Simulation summary

Task: estimate the rev-vdW-DF2 result for LaY (11-20) in R3m (thickness t = 5.5 Å).
Answer: work function 2.96 eV

When CdTiO3 (R-3) is measured, the density is 5.8 g/cm³ (ilmenite) and a = 5.248, c = 14.906 Å (ilmenite, low-temperature form).
Q: What does DFT (PBEsol) give for rhombohedral CdTiO3?
A: The D_calc is 5.873 g cm⁻³, the avg. NN distance r_NN is 1.950 Å, the lattice parameter a is 5.242 Å, the unit cell dimension c is 14.85 Å and the average bond length from Cd to its 6 closest atoms is 2.315 Å.